DFT results

YPdCu (space group Cmcm, orthorhombic) was studied in r2SCAN meta-GGA, where its avg. Bader vol. (Y) equals 15.5 Å^3, its avg. Bader vol. (Pd) equals 23.6 Å^3 and its avg. Bader vol. (Cu) equals 16.7 Å^3.
Sc12Pt6In (space group Im-3, cubic) was studied in r2SCAN meta-GGA, where its ΔEf equals -0.89 eV atom⁻¹.
potassium dihydrogen phosphate (space group P21/c, monoclinic) was studied in r2SCAN meta-GGA, where its occupation n_2p per O atom equals 5.1 and its centroid of the occupied O 2p PDOS (E_VBM = 0) equals -2.53 eV.
Within r2SCAN+rVV10, BaPbSnBr6 (space group P42nm, tetragonal) is found to have a zz component of the Sn electric-field-gradient tensor in its principal axis system of -1.77 ×10²¹ V/m² and a quadrupole asymmetry parameter for tin of 0.28.